formula & space group & system & method & calculated widest gap near the Fermi level [eV] & calculated gap between filled and empty levels [eV] & experimental value \\
\hline
PtSSe & P3m1 & Al$_{Pt}$ (next to 6 Se), 1/8 substitution & HSE06 & 0.328 & 0.000 & - \\
zinc-blende CdSe & - & - & B3LYP & 2.086 & 2.086 & band gap 1.7 eV (zincblende, 300 K) \\